Calculated properties

According to PBEsol, Ca4ZrIr (P4/nmm) (wavelength: 633, thickness: 10) has a smallest eigenvalue of the plasma frequency tensor of 1.69 eV, an ω_p,mid/ω_p,max (principal values) of 1, a 633 nm reflectivity of 55 %, a −Re(ε)/Im(ε) at a wavelength of 633 nm of 0.66, a L* of 73 and a color coordinate a* of 4.